DFT results

interstitial H atom in the vicinity of the a-ZrO2/a-Al2O3 interface, 2.2 Å into the amorphous Al2O3 from interface 1, bonded to 1 O at charge +1, bonded to 1 Al at charge -1 | HSE (remark: one site in one model) | net spin moment (charge state -1) 0.00 μB | length of the H atom's shortest bond, to Al (charge state -1) 1.611 Å | intrinsic atomic orbital (IAO) charge of the H atom (charge state -1) -0.23 e
dried amorphous SiO2 substrate with exposed, strained silicon sites and 1.4 × 10¹⁴ free OH groups per cm², C atom (bonded to 3 H and Si; one of 3 alike) of intact adsorbed trimethyl(pyrrolidino)silane, coverage 0.69 per nm² | HSE06 ΔSCF on r2SCAN+rVV10 geometries (remark: not checked against measurements; one small patch, and a learned potential made the glass; the surface is metastable, as it has a lower form) | core-level C 1s binding-energy shift (relative to C bonded to 3 H and Si in gaseous SiMe3(NC4H8)) 0.89 eV
SiC (silicon carbide) in P63mc, four-layer cubic inclusion on (0001), both faces together | PBEsol on r2SCAN geometries | step in an electron's potential energy across the fault (going towards the cation face) -0.499 eV
beta-silicon nitride, oxygen interstitial defect neighboring a substitutional oxygen impurity at the nitrogen site, charge 0, spin 1/2, on the N site with 3 Si at a mean 1.73 Å, about Cs symmetry, nucleus: Si with 4 N at 1.71 to 1.77 Å, 2.92 Å from the atom with the most spin, mean of 2 alike | HSE | net spin on the atom (in its Voronoi cell) 0.001 electrons | net s spin on the atom (in its PAW sphere) -0.001 electrons | net p spin on the atom (in its PAW sphere) -0.002 electrons | net d spin on the atom (in its PAW sphere) 0.002 electrons
OH-terminated amorphous HfO2 (6.7 OH nm⁻²), reaction O-[C3H9Si]* + Hf(MeCp)2Me2 → O-Hf(MeCp)2Me* + [C3H9Si]Me (Hf(MeCp)2Me2 = dimethylbis(methylcyclopentadienyl)hafnium) at a full inhibitor layer of (dimethylamino)trimethylsilane (bound by SiMe3(NMe2) + H* → SiC3H9* + C2H7N; 2.5 per nm²), less one molecule per cell,, 1.19 nm² cell | r2SCAN+rVV10 (remark: not checked against measurements; a higher saddle may lie on the way; an unconfirmed saddle; one patch of a glass that a learned potential made) | transition-state energy (relative to the separated reactants) 2.30 eV | activation barrier (from the adsorbed state) 3.36 eV
SiO2/strained-Si0.5Ge0.5(001) (in-plane lattice constant of Si), O atom (bonded to 1 H at 1.05 Å and 2 Si at 1.72 to 1.73 Å; bonded to the added H; 4.2 Å into the amorphous SiO2 from the interface) at interstitial H (charge +1; 4.8 Å into the amorphous SiO2 from the interface) in a stack | HSE06 ΔSCF (remark: atoms' shifts narrowly missed their lab check; one small model of the interface; the alloy is an ordered stand-in) | core-level O 1s binding-energy shift (relative to the same atom without the defect) 3.15 eV
cyclo[C(CHCH)CCHCHCHCH]_ad + O_ad → cyclo[C(CCH)CCHCHCHCH]_ad + OH_ad on the (10-15) surface of Ru | harmonic transition-state theory on r2SCAN+rVV10//rev-vdW-DF2 (remark: the same calculation in rev-vdW-DF2 missed its lab check on barriers) | log10 of the forward rate constant in s⁻¹ (200 °C, per site at unit coverages) -1.2 | log10 of the forward rate constant in s⁻¹ (300 °C, per site at unit coverages) 1.3 | log10 of the forward rate constant in s⁻¹ (400 °C, per site at unit coverages) 3.1 | log10 of the backward rate constant in s⁻¹ (300 °C, per site at unit coverages) 1.0
near-interfacial V_O defect with one N atom added, a-Al2O3 on a-In3GaZn2O8, 0.6 Å into the amorphous In3GaZn2O8 from interface 2 | HSE (remark: one site in one model; not checked against measurements) | binding energy (positive if bound) relative to a free N atom (charge +1 before and after) 4.46 eV | binding energy (positive if bound) relative to a free N atom (charge 0 before and after) 5.09 eV
gas-phase dissociative electron attachment e⁻ + Ge(O)Me2 → Ge(O)Me⁻ + CH3 | CCSD(T)//ωB97X-D3(BJ) (remark: not checked against measurements) | thermochemical threshold energy at 0 K 0.78 eV
amorphous phase of In-Ga-Zn-O with 1:3:6 cation stoichiometry, In atom (bonded to 5 O; 3.18 Å from the defect) at interstitial H (charge +1; as a hydroxyl; nearest metals Zn at 2.2 Å, Zn at 2.4 Å, Zn at 2.4 Å, Ga at 2.6 Å and Zn at 2.8 Å) | r²SCAN (remark: such values missed their lab check, which had only other elements; a learned potential made the glass; includes a lasting rearrangement of the glass) | quadrupole coupling C_Q of ¹¹⁵In 259 MHz | field-gradient asymmetry η 0.58
gas-phase reaction PbBr3 → PbBr2 + Br | PBE0-D3(BJ) | bond dissociation enthalpy at 298 K 92.6 kJ/mol | reaction entropy at 298 K and 1 bar 121 J/(mol K)
Te-site Ge in free-standing 2H-MoTe2 single layer | HSE (remark: the defect holds the carrier little better than the perfect sheet does; such values missed their lab check) | transition level above valence band (-1/-2) 1.85 eV | transition level below conduction band (-1/-2) -0.28 eV | transition level relative to the vacuum level (-1/-2) -3.36 eV
gas-phase reaction NbO(OEt)3 → NbO(OEt)2 + OEt | a collision-limit estimate on ωB97M-V//PBE0-D3(BJ) (remark: not checked against measurements) | log10 of an upper bound on the high-pressure rate constant in s⁻¹ (200 °C) -28.7 | log10 of an upper bound on the high-pressure rate constant in s⁻¹ (300 °C) -20.2 | log10 of an upper bound on the high-pressure rate constant in s⁻¹ (400 °C) -14.3
the gas-phase dissociative ionization e⁻ + W(CO)2(N2) → W(CO)2⁺ + N2 + 2 e⁻ | B2GP-PLYP-D3(BJ)//ωB97X-D3(BJ) (remark: not checked against measurements; a ground state's spin is unsure) | thermochemical threshold energy at 0 K 9.08 eV
amorphous phase of In-Ga-Zn-O with 2:1:1 cation stoichiometry, In atom (bonded to 6 O at 2.15 to 2.23 Å), defect-free, quenched sample 1 | HSE06 on r2SCAN geometries (remark: such values missed their lab check, which had only other elements; a learned potential made the glass; the sign means little, as η is near 1) | quadrupole coupling C_Q of ¹¹⁵In -65 MHz
surface reaction AlH3I* → AlH3* + I* on the Al-terminated γ-TiAl(110) surface | optB88-vdW//rev-vdW-DF2 (remark: the same calculation in rev-vdW-DF2 missed its lab check; a bond is so stretched that an adsorbate may be little more than its pieces) | activation barrier from the adsorbed reactant 0.53 eV
2H-WSe2 (P63/mmc) with V on 3.12% of the W sites (5.0×10²⁰ cm⁻³), bulk layered crystal, periodic array of neutral dopants, at the undoped r2SCAN+rVV10 lattice, site symmetry -6m2 | r2SCAN+rVV10 (remark: not checked against measurements) | mean nearest-neighbor distance of V 2.482 Å | displacement of V from the lattice site 0.00 Å | mean nearest-neighbor distance of the replaced atom in the undoped host 2.533 Å
wurtzite aluminum nitride in P63mc, substitutional cobalt impurity at the aluminum site, in its lowest form at each charge | HSE (remark: not checked against measurements) | transition level above the valence band top at a hydrostatic volume change of -1.5% (+1/0) 0.578 eV | transition level above the valence band top at a hydrostatic volume change of +1.5% (+1/0) 0.550 eV | transition level above the valence band top at -2% biaxial strain in the (001) plane (+1/0) 0.772 eV | transition level above the valence band top at +2% biaxial strain in the (001) plane (+1/0) 0.355 eV | transition level above the valence band top at -1% strain under uniaxial stress along [100] in the most favourable orientation (+1/0) 0.598 eV | transition level above the valence band top at +1% strain under uniaxial stress along [100] in the most favourable orientation (+1/0) 0.520 eV
Mg4Rh7As6 in Im-3m, r2SCAN structure | r2SCAN with spin–orbit coupling | mean Fermi velocity 3.58 ×10⁵ m/s
amorphous GaZnO_x (Ga/Zn = 1/2), Ga atom (neighbours O at 1.84, 1.84, 1.86 and 1.88 Å; nearest metal Zn at 2.75 Å; 4.42 Å from the defect) at an O vacancy (charge +1; the missing O was bonded to 4 Zn; nearest metals Zn at 1.7 Å, Zn at 2.1 Å, Zn at 2.1 Å, Zn at 2.6 Å and Zn at 3.2 Å) | HSE06 on r2SCAN geometries (remark: a learned potential made the glass; this form is never the stable one in HSE06) | net s spin on the atom (in its PAW sphere) 0.006 electrons | net p spin on the atom (in its PAW sphere) 0.006 electrons | net d spin on the atom (in its PAW sphere) 0.001 electrons
near-interfacial V_O defect with one S atom added, a-HfO2 on a-In2O3, 0.6 Å into the amorphous In2O3 from interface 1 | HSE (remark: one site in one model; includes a wider rearrangement of the stack; not checked against measurements) | binding energy (positive if bound) relative to a free S atom (charge +1 before and after) 2.44 eV
the reaction AlH2* + CuCl* → AlH2Cl* + Cu* on Cu(111) | RPBE//rev-vdW-DF2 (remark: the saddle is only one stage's, and another may be higher; a lower minimum lies just before the saddle; DFT didn't follow the whole path; the top lies below the separated reactants or products) | activation barrier from the separately adsorbed reactants -0.27 eV
non-crystalline Ga2O3, O atom (of a hydroxyl; neighbours Ga at 1.95 Å (which has 5 O), Ga at 1.96 Å (5 O); H at 0.975 Å; 0.98 Å from the defect) at interstitial H (charge +1; as a hydroxyl; nearest metals Ga at 2.3 Å, Ga at 2.4 Å, Ga at 2.5 Å, Ga at 2.7 Å and Ga at 3.1 Å) | r²SCAN (remark: not checked against measurements; a learned potential made the glass; without the cell's charged background, about 0.2 eV higher per unit of positive charge; with the core hole its sign may differ) | initial-state O 1s binding-energy shift (relative to its element's mean in the defect-free film) 0.62 eV | initial-state O 1s binding-energy shift (relative to the same atom without the defect) 0.79 eV
H-covered In0.25Ga0.75N(000-1), reaction Mg(C5H5)2(g) + H* → MgC5H5* + C5H6(g) (exchange with a surface group; the molecule's C atom bonds to the surface group's H atom, and the rest of the molecule stays on the surface) at a surface N atom, H on three top atoms in four, 1.11 nm² cell | r2SCAN+rVV10 (remark: one random arrangement of the alloy) | zero-point correction to the activation barrier (from the adsorbed state) -0.16 eV | zero-point correction to the transition-state energy (relative to the separated reactants) -0.16 eV | zero-point correction to the adsorption energy before reaction 0.00 eV | zero-point correction to the reaction energy (from the separated reactants to the separated products) -0.06 eV
gaseous CoH2, name: cobalt dihydride | r2SCAN-D4//ωB97X-D3(BJ) (remark: not checked against measurements) | adiabatic ionization energy (the cation is rearranged) 7.53 eV | vertical electron affinity 1.64 eV | adiabatic electron affinity 1.66 eV | anion vertical detachment energy 1.66 eV
amorphous phase of In-Ga-Zn-O with 10:1:1 cation stoichiometry, defect-free, quenched sample 3 | HSE06 ΔSCF on r2SCAN geometries (remark: such values missed their lab check; a learned potential made the glass) | change in the mean binding-energy difference O 1s less In 3d (relative to crystalline In2O3) -0.08 eV | change in the mean binding-energy difference O 1s less Ga 2p (relative to crystalline β-Ga2O3) -0.32 eV | change in the mean binding-energy difference O 1s less Zn 2p (relative to crystalline ZnO) -0.29 eV
electron-impact cracking of NbI5 gas to NbI4⁺ + I + 2e⁻ | r2SCAN-D4//ωB97X-D3(BJ) (remark: not checked against measurements) | thermochemical threshold energy at 0 K 8.45 eV
3-atom rhodium nucleus on the clean RuO2(110) surface, lowest flat-lying form | GGA-PBEsol (remark: the slab's magnetism may be an artefact; its magnetic state differs between methods) | shortest Rh-Rh distance within the cluster 2.40 Å | shortest distance to a surface O atom 1.94 Å | net Bader charge on the cluster 1.04 e | net Hirshfeld spin moment on the cluster 0.1 μB | adhesion energy against the free cluster frozen in this shape (positive if bound) 7.05 eV
Ag_i in amorphous W4N, relaxed from the largest voids, mean over sites | r²SCAN (remark: a learned potential made the glass) | Bader charge of Ag (at the easiest hop's saddle) -0.58 e | Bader volume of Ag (at the easiest hop's saddle) 16.2 Å³ | magnetic moment of Ag (at the easiest hop's saddle) 0.0 μB | distance from Ag to its nearest atom (at the easiest hop's saddle) 2.36 Å
the reaction COH* → CO* + H* on Al/Co-terminated CoAl(110) | harmonic transition-state theory on r2SCAN+rVV10//rev-vdW-DF2 (remark: the same calculation in rev-vdW-DF2 missed its lab check on barriers; the slab's lower magnetic state isn't used) | log10 of the forward rate constant in s⁻¹ (200 °C) 4.6 | log10 of the forward rate constant in s⁻¹ (300 °C) 6.1 | log10 of the forward rate constant in s⁻¹ (400 °C) 7.2 | log10 of the backward rate constant in s⁻¹ (300 °C, per site at unit coverages) -7.6
SiI3N(CH3)2* on Si-terminated TaSi2(10-12) | optB88-vdW//rev-vdW-DF2 (remark: the same calculation in rev-vdW-DF2 missed its lab check) | adsorption energy (negative if bound) -1.01 eV | formation energy (against CH4(g), NH3(g), SiH4(g), HI(g) and H2(g)) -1.77 eV
cyclo[C(CHCH2)CHCHCHCHCH]* on Mo(321) | detailed balance with unit sticking on r2SCAN+rVV10//rev-vdW-DF2 (remark: the same calculation in rev-vdW-DF2 missed its lab check on binding energies) | log10 of the desorption rate constant in s⁻¹ (200 °C) -28.3 | log10 of the desorption rate constant in s⁻¹ (300 °C) -20.0 | log10 of the desorption rate constant in s⁻¹ (400 °C) -14.1